Computed values

crystal	space group	system	theory	result
MgCN2	I-42d	-	r2SCAN meta-GGA	rms displacement at 298 K (Mg, c) 0.094 Å; rms displacement at 298 K (Mg, perpendicular to c) 0.125 Å; rms displacement at 298 K (C, c) 0.093 Å; rms displacement at 298 K (C, perpendicular to c) 0.124 Å; rms displacement at 298 K (N, c) 0.098 Å; rms displacement at 298 K (N, perpendicular to c) 0.146 Å
Cu$_{2}$MgSnTe$_{4}$	I-42m	CB electrons	HSE06 + SOC	Seebeck coefficient at 900 K (doping 1e+18 per cm³) -363 μV/K; Seebeck coefficient at 900 K (doping 1e+19 per cm³) -380 μV/K; Seebeck coefficient at 900 K (doping 1e+20 per cm³) -204 μV/K; Seebeck coefficient at 900 K (doping 1e+21 per cm³) -84 μV/K
AuAsO3	C2/m	-	HSE06 + SOC	undoped conductivity over relaxation time (best conducting, 300 K) 0.0060 ×10¹⁸ per Ω m s; undoped conductivity over relaxation time (best conducting, 600 K) 0.28 ×10¹⁸ per Ω m s; undoped conductivity over relaxation time (best conducting, 900 K) 1.3 ×10¹⁸ per Ω m s; undoped conductivity over relaxation time (second, 300 K) 0.0038 ×10¹⁸ per Ω m s; undoped conductivity over relaxation time (second, 600 K) 0.17 ×10¹⁸ per Ω m s; undoped conductivity over relaxation time (second, 900 K) 0.75 ×10¹⁸ per Ω m s
Ca2MnO4	I41/acd	-	r2SCAN+U	rms displacement along one axis at 0 K (Ca) 0.049 Å; rms displacement along one axis at 0 K (Mn) 0.034 Å; rms displacement along one axis at 0 K (O) 0.057 Å